PET-OMat-S (machine-learned potential) predicts that In<sub>5</sub>N<sub>2</sub>Sb<sub>3</sub> in R3m has a lowest optical phonon at the zone centre (negative if imaginary) of 20.94 cm⁻¹. MACE-MPA-0 (machine-learned potential) gives Fe4CoPtNi2 in P4/mmm a lowest optical phonon at the zone centre (negative if imaginary) of 102.4 cm⁻¹.